Simulation summary

CoAl (P213, no. 198) was studied in r²SCAN, where its electronic density of states near the Fermi level (within about 0.2 eV) equals 0.824 states/eV per atom.
Within GGA-PBEsol, B3PSb2 (P3m1, no. 156) is found to have a formation energy from the elements of 0.23 eV per atom.
In3Ga (Cmmm) (at 2 GPa) was studied in GGA-PBE, where its electronic density of states near the Fermi level (within about 0.2 eV) equals 0.447 states/eV per atom.
Within PET-MAD-S 1.6 (machine-learned potential), ordered Ni2Ge0.5Si0.5 (P-6m2, no. 187) is found to have an atomic volume of 11.1 Å3/atom.